Formula	Symmetry	System	Theory	Remark	Average DOS within approximately ±0.4 eV of the Fermi level [states/eV per atom]
PdCd3	Pm-3m	-	RPBE	-	0.309
NbTaTi2Si4	Pmmm	Al substituting for Si (site 2 of 2), 1 in 16	optB88-vdW	-	0.522
PaSO	F-43m	-	r²SCAN+SOC	-	1.069
OsO2	P42/mnm	H substituting for O, 1 in 16	GGA-PBEsol	-	0.567
orthorhombic Sc₂ZrAs₂Se₂	Pmmm	neutral missing selenium atom (next to 2 Sc and 2 Zr), supercell of 28 atoms	DFT-LDA	-	0.337
tetragonal SiGe₂C	P4̄m2	gallium at the silicon position, 1 in every 8 substituted	GGA-PBEsol	-	0.164
hexagonal TaW₂N₃	P6̄m2	neutral missing nitrogen atom (next to 3 Ta and 3 W), supercell of 24 atoms	GGA-PBEsol	-	0.394
tetragonal IrAl₂	P4/mmm	tin at the aluminum position, 1 in every 16 substituted	GGA-PBE	-	0.337
triclinic TaNb₅C₂N₄	P1	-	GGA-PBEsol	-	0.344
trigonal CSi₅	P3m1	neutral missing silicon atom (site 1 of 5), supercell of 24 atoms	GFN1-xTB (tight binding)	-	0.343
orthorhombic Nb₃CN₂	Amm2	vanadium at the niobium position (next to 6 N), x_V = 16.7%	GGA-PBE	doubtful: the average over energy may be far from the value at the Fermi level itself, and can even change the other way	0.450
orthorhombic SnSi₃CGe₃	Pmm2	neutral tin-on-silicon antisite defect (next to 2 C), supercell of 32 atoms	GGA-PBEsol	-	0.198
trigonal GeSi₃C₃Sn	P3m1	nitrogen at the carbon position (next to 4 Si), x_N = 16.7%	GGA-PBE	-	0.171
Zr2TiN3	Immm	-	RPBE	-	0.385
B2 RuAl	Pm3̄m	-	MS2	-	0.716
WMoN2	P63/mmc	Sb substituting for W, 1 in 8	GGA-PBE	-	0.409